tetragonal (P42/nmc) Hf0.5Zr0.5O2 with Ga on 6.25% of the cation sites and compensating vacancies on 1.56% of the O sites, clamped to the polar phase's (111) plane at -1% biaxial strain, in its own lowest orientation, one quasi-random Hf15Zr15Ga2O63 cell by r²SCAN+rVV10 (remark: the tetragonal cell is distorted, and is tetragonal only on average) → density 8.121 g/cm3, effective infrared-active mode frequency 231 cm^-1
pristine (100) surface of TiN, dicarbonyl(methylcyclopentadienyl)(nitrosyl)molybdenum adsorbed on a full inhibitor layer of acetylacetone (enol) (bound by Hacac → C5H7O2* + ½ H2; 3.4 per nm²), 1.78 nm² cell, gas at 10 Pa by transition-state theory on r²SCAN+rVV10 (remark: not checked against measurements; its electronic state is in doubt; with estimated vibrations) → log10 of the fractional coverage of physisorbed or chemisorbed intact molecules in equilibrium with the gas at 250 °C, not counting reactions -9.6
monoclinic HfO2, V_O–V_O center, charge -3, spin 1/2, on the O site with 4 Hf at a mean 2.20 Å and the O site with 4 Hf at a mean 2.20 Å, about Ci symmetry, nucleus: Hf with 5 O at 2.09 to 2.38 Å, 3.17 Å from the atom with the most spin, mean of 2 alike by HSE06 (remark: hardly checked against measurements for such a metal; the orbital term is left out, and may be large; the isotropic part lacks core polarization) → ¹⁷⁷Hf isotropic hyperfine parameter a_iso 50.8 MHz, ¹⁷⁷Hf anisotropic hyperfine parameter b (A∥ = a + 2b) -4.32 MHz
clean Si(001)-2×1, gain peak (mostly the symmetric B-H stretch of BH2 bonded to Si) in the infrared difference spectrum (after less before, reacting groups only, field normal to the surface, 20 cm-1 line width) of the step BH3(g) → BH2* + H* (at the two atoms of one dimer (bare Si and bare Si)), 2.4 nm² cell by r²SCAN+rVV10 (remark: the product may have lower forms) → ν̃_harm 2561 cm^-1
reaction Ti(N(CH3)2)4* → Ti(N(CH3)2)3* + N(CH3)2* on Si-terminated C54-TiSi2(111) precovered with 17.6 Ti per nm², 1.82 nm² cell by harmonic transition-state theory on optB88-vdW//rev-vdW-DF2 (remark: the same calculation in rev-vdW-DF2 missed its lab check on clean surfaces' barriers; the barrier may be too high, as the path starts above the reactants' lowest state; the program warned about an electronic state; may be too fast, as any rise to the separated fragments isn't counted) → common logarithm of the reaction probability per molecule striking the surface from the gas at 300 °C 0.0
gaseous MoO(OMe)2, name: dimethoxooxomolybdenum by PBE0-D3(BJ)//ωB97X-D3(BJ) (remark: not checked against measurements; a ground state's spin is unsure) → vertical ionization energy 7.13 eV, adiabatic IE 7.03 eV, EA_v 0.41 eV, adiabatic electron affinity EA_ad 1.07 eV
Ru (0001), bare, reaction Ru(tmm)(CO)3 → C7H5O3Ru* + H* (by C-H scission; Ru(tmm)(CO)3 = tricarbonyl(trimethylenemethane)ruthenium) at a full inhibitor layer of 1-hexyne (bound by BuCCH → C6H9* + ½ H2; 6.3 per nm²), less one molecule per cell,, 1.57 nm² cell, gas at 10 Pa by transition-state theory on r²SCAN+rVV10 (remark: not checked against measurements; assumes that the H is carried off; with estimated vibrations) → log10 of the net rate per site in s⁻¹ at 150 °C, ignoring competing reactions -24.1, log10 of the net rate per site in s⁻¹ at 250 °C, ignoring competing reactions -19.8, log10 of the net rate per site in s⁻¹ at 350 °C, ignoring competing reactions -16.8
the gas-phase dissociative electron attachment e⁻ + P(NH2)2 → P(NH2) + NH2⁻ by r²SCAN-D4//ωB97X-D3(BJ) (remark: not checked against measurements; a ground state's spin is unsure) → 0 K thermochemical threshold energy 2.63 eV
bare α-quartz SiO2(0001), closed by siloxane bridges, recoil ejection of O from the surface, kick 25° from the outward normal at a random open azimuth to the O atom, which has 2 O-Si bonds to the surface and is outermost, 1.44 nm² cell at 0 K by RPBE on r²SCAN geometries (remark: not checked against measurements) → unrelaxed removal energy of neutral O (all atoms fixed) 8.29 eV
bare (111)-oriented rhodium surface, surface Rh atom (bonded to H and 9 Rh; level with the adsorbate-free surface's top heavy atom) beside reacted Ta(NMe2)5 (split into C8H24N4Ta (on Rh) and C2H6N (on Rh)), coverage 1.01 per nm² by RPBE ΔSCF on r²SCAN+rVV10 geometries (remark: its lab check passed, but had no case like this; other products may be lower) → Rh 3d5/2 core-level binding energy relative to E_F (calibrated against one experimental peak) 306.84 eV, E_B(Rh 3d5/2) − E_B(substrate Rh 3d5/2) -0.38 eV
CH3C(CH)NH(a) → CH3C(CH)N(a) + H(a) on NiAl(110)-Al/Ni by r²SCAN+rVV10//rev-vdW-DF2 (remark: not checked against measurements) → Δ_rE for separately adsorbed species 0.00 eV
W (110), bare, reaction BuNH2 → C4H10N* + H* (by C-H scission; BuNH2 = butylamine), 1.13 nm² cell, gas at 10 Pa by transition-state theory on r²SCAN+rVV10 (remark: this method missed its lab check on sticking probabilities) → Arrhenius activation energy referenced to the adsorbed state at 250 °C 0.40 eV, log10 of the pre-exponential factor for the reaction from the adsorbed state in s⁻¹ at 250 °C 12.3, log k (base 10, k in s⁻¹) for the surface reaction from the adsorbed state at 250 °C 8.5, log10(k_−1/s⁻¹) for the reverse step at 250 °C 1.6, log10 of the reactive sticking coefficient at 250 °C 0.0
HfCl4 on the bare (101) surface of anatase TiO2, coverage 0.86 per nm², intact by r²SCAN+rVV10 (remark: not checked against measurements) → ΔE_ads (negative means binding) -2.64 eV
aqueous conversion of [WO2(C2H5O2)(OH)(H2O)] (distorted octahedral, singlet, ligand bound by 1 alcohol O and 1 alcohol OH, protonated at coordinated alcohol O) to [WO(C2H4O2)(OH)2(H2O)] (octahedral, singlet, ligand bound by 2 alcohol O), balanced by liquid water; ligand, in any protonation state: ethylene glycol by LC-ωPBE-D3(BJ)/SMD//B3LYP-D4 with no outer waters (remark: not checked against measurements) → standard Gibbs energy change at 25 °C 5.8 kJ mol⁻¹
Gd-doped polar orthorhombic ZrO2 (Pca2₁) with Gd on 6.25% of cation sites and charge-compensating vacancies on 1.56% of O sites, clamped to the polar phase's (001) plane at +1% biaxial strain, in its own lowest orientation, one quasi-random Zr30Gd2O63 cell by r2SCAN (remark: not checked against measurements) → pseudocubic lattice parameter, shortest axis 5.077 Å, pseudocubic lattice parameter b_pc, with a_pc ≤ b_pc ≤ c_pc 5.150 Å, longest pseudocubic lattice parameter 5.345 Å
an O vacancy in amorphous In-Ga-Zn oxide (In:Ga:Zn = 3:1:2), 168-atom sample no. 7 by HSE06 (remark: a learned potential made the glass; not checked against measurements) → long-range E_m from the lowest-energy site in the +2 charge state 1.68 eV
dissociation of an isolated MoO2Cl2(OH2) molecule into MoOCl2(OH2) and O⁻ upon capture of a free electron by PBE0-D3(BJ)//ωB97X-D3(BJ) (remark: not checked against measurements) → 0 K thermochemical threshold energy 4.05 eV
PtAl2 (Fm-3m), F trapped at a vacancy of Pt, F next to 2 Al by RPBE on rescaled r²SCAN geometries (remark: not checked against measurements; a lower, broken-up form of the interstitial isn't counted) → binding energy E_b between the vacancy and the F interstitial (zero-point vibrations omitted, positive if binding is favourable) 2.21 eV, E_b(F–vacancy) for interstitial F (positive = bound, incl. r²SCAN ZPE) 2.22 eV
Ga2O3 with an amorphous structure, O atom (bonded to 3 Ga; 3.50 Å from the defect) at interstitial H (charge -1; as a hydroxyl; nearest metals Ga at 2.4 Å, Ga at 2.4 Å, Ga at 2.8 Å, Ga at 3.0 Å and Ga at 3.3 Å) by r2SCAN (remark: such values missed their lab check; a learned potential made the glass; metals trap two of the electrons, and in HSE06 such forms are almost never as stable as charge +1; includes a lasting rearrangement of the glass) → ¹⁷O quadrupole coupling C_Q (eQV_zz/h) 5.61 MHz, EFG asymmetry parameter η 0.34
interstitial O atom located within the sheet of suspended monolayer BiOCl by r²SCAN+rVV10 (remark: the same atoms are lower as another defect; one charge is never the lowest in HSE06 (negative U); such values missed their lab check) → ε(+1/+2) − E_v 0.06 eV, E_c − ε(+1/+2) 3.13 eV, defect level ε(+2/+1) with respect to the vacuum level -7.65 eV, ε(0/+1) − E_v 0.31 eV, donor ionization energy (0/+1) 2.88 eV, defect level ε(+1/0) with respect to the vacuum level -7.40 eV
tetragonal (P42/nmc) ZrO2 with Mg on 3.12% of the cation sites and compensating vacancies on 1.56% of the O sites, clamped to the polar phase's (001) plane at -3% biaxial strain, in its own lowest orientation, one quasi-random Zr31MgO63 cell by r²SCAN+rVV10 (remark: this method missed its lab check) → relative energy (polar Pca2_1 film = 0) -19.8 meV per formula unit
CaTiO3 with the perovskite structure, (001) film at -2% biaxial strain, space group Pm, pseudocubic axes a ≤ b, single domain at 0 K and fixed strain by r²SCAN+rVV10 with PBEsol's Born charges and ε∞ (remark: this method missed its lab check; seems to include a switch that may be irreversible; the cell is polar, so this may be a frozen ferroelectric's response; r2SCAN+rVV10 missed a lab check of how strain shifts anatase's soft mode; r2SCAN+rVV10 overestimates undoped CaTiO3's permittivity) → induced polarization along the film normal at E = 1 MV/cm (softer bias polarity) 47.08 μC/cm², energy stored per unit volume at a through-thickness field of 1 MV/cm of the softer polarity 2.49 J/cm³
near-interfacial H_i defect in an a-HfO2/a-InGaZnO4 stack, 1.9 Å into the amorphous InGaZnO4 from interface 1, bonded to 1 O at charge +1, bonded to 1 O at charge -1, Fermi level at the VBM of amorphous InGaZnO4, against H2 molecules by r2SCAN (remark: one site in one model; the H stays a proton, with its electrons on the stack's own atoms; not checked against measurements) → formation energy, charge state -1 2.65 eV
O vacancy near the interface of HfO2 on SiO2 on Si(001), 0.1 Å into the amorphous HfO2 from interface 2, the first interface of SiO2 with HfO2, total charge +1, reaction: H in the O vacancy → the vacancy + H on a nearby anion by HSE06 (remark: one path at one site in one model; not checked against measurements) → barrier for the forward reaction 1.86 eV
p(2×1)-O/Mo(110) (0.5 ML, threefold hollow), C atom (in C8H24N4Ta; bonded to 3 H and N; one of 8 alike) of reacted Ta(NMe2)5 (split into C8H24N4Ta (on Mo and O) and C2H6N (on Mo)), coverage 0.89 per nm² by r²SCAN ΔSCF on r²SCAN+rVV10 geometries (remark: not checked against measurements; other products may be lower) → C 1s core-electron binding energy shift ΔCEBE relative to C with 3 H and N as bonded neighbours in Ta(NMe2)5 vapour, after adding the work function of the surface without the adsorbate -0.36 eV, initial-state part of the C 1s shift (relative to C bonded to 3 H and N in gaseous Ta(NMe2)5, after adding the adsorbate-free surface's work function) 1.71 eV, final-state (screening) part of the C 1s shift (relative to C bonded to 3 H and N in gaseous Ta(NMe2)5, after adding the adsorbate-free surface's work function) -2.07 eV
gas-phase dissociative ionization e⁻ + PMe2(NCO) → PMe(NCO)⁺ + CH3 + 2 e⁻ by B2GP-PLYP-D3(BJ)//ωB97X-D3(BJ) (remark: not checked against measurements) → 0 K thermochemical threshold energy 10.80 eV
InGaZnO4 with an amorphous structure, In atom (neighbours O at 2.14, 2.15, 2.16, 2.17, 2.23 and 2.35 Å; nearest metal In at 2.96 Å; 5.13 Å from the defect) at an O vacancy (charge +1; the missing O was bonded to 1 In, 1 Ga and 2 Zn; nearest metals Ga at 1.9 Å, Zn at 2.2 Å, Zn at 2.3 Å, In at 2.5 Å and Zn at 3.3 Å) by HSE06 on r²SCAN geometries (remark: not checked against measurements; a learned potential made the glass; it may ionize in a larger cell; this method's Ga and In couplings were 30 to 70% too small in two measured radicals; the isotropic part lacks core polarization; this form is never the stable one in HSE06) → ¹¹⁵In isotropic hyperfine coupling constant 135 MHz, smallest-magnitude principal value of the ¹¹⁵In hyperfine tensor 133 MHz, ¹¹⁵In A-tensor principal value (middle by absolute value) 133 MHz, A_max(¹¹⁵In) (hyperfine principal value of largest magnitude) 140 MHz
α-Al2O3(0001) (hydroxylated, bridging OH: 15.3 nm⁻²), band of the bend of OH bonded to two Al and Hf (the higher in wavenumber of 2 such; 2 modes per cell) at the reacting site before the step O-HfCl3* + H2O → O-HfCl2(OH)* + HCl (earlier: HfCl4 binds at O-H and loses Cl as HCl), 1.4 nm² cell by r²SCAN+rVV10 (remark: such values missed their lab check in r2SCAN+rVV10) → intensity-weighted ⟨ν̃_harm⟩ 1098 cm^-1, harmonic frequency of the deuterated isotopologue (D replacing H) 817 cm^-1
Pca2₁ Hf0.5Zr0.5O2 with 6.25% Ge on the cation sites, clamped to the polar phase's (001) plane at +2% biaxial strain, in its own lowest orientation, one quasi-random Hf15Zr15Ge2O64 cell by r²SCAN+rVV10 → Bader charge of Ge (average) 2.52 e, Bader charge of Hf (average) 2.73 e, Bader charge of Zr (average) 2.69 e, Bader charge of O (average) -1.35 e
NiAl3 (Pnma, No. 62), 0.2 at.% excess Al by RPBE + transition-state theory with r²SCAN vibrations (remark: the same calculation in r2SCAN missed its lab check on diffusion in compounds; leaves out a mechanism that could be faster; a lower path may exist) → -d ln D/d(1/k_BT) at 300 °C, D being the net-transport (not tracer) diffusivity of Ni along b 2.06 eV, lg D of Ni parallel to b at 100 °C, mass-transport diffusivity rather than tracer diffusivity, D in cm² s⁻¹ -30.3, lg D of Ni parallel to b at 300 °C, mass-transport diffusivity rather than tracer diffusivity, D in cm² s⁻¹ -20.6, lg D of Ni parallel to b at 400 °C, mass-transport diffusivity rather than tracer diffusivity, D in cm² s⁻¹ -17.9
cyclo[C(O)CHCHCHCHCHCHCH]_ad + O_ad → cyclo[C(O)CCHCHCHCHCHCH]_ad + OH_ad on the (111) surface of Cu by harmonic transition-state theory on RPBE//rev-vdW-DF2 → log10 of the forward rate constant in s⁻¹ at 200 °C, per site at unit coverages 4.0, log10 of the forward rate constant in s⁻¹ at 300 °C, per site at unit coverages 5.6, log10 of the forward rate constant in s⁻¹ at 400 °C, per site at unit coverages 6.8, log10 of the backward rate constant in site⁻¹ s⁻¹ at 300 °C and unit coverages 5.9
gas-phase bond fission of IrI2 yielding IrI + I by PBE0-D3(BJ)//ωB97X-D3(BJ) (remark: not checked against measurements; includes a large, rough spin-orbit shift) → 0 K bond dissociation energy 2.89 eV